[r²SCAN] V5Mn6Si in Cmmm: energy of formation = -0.29 eV/atom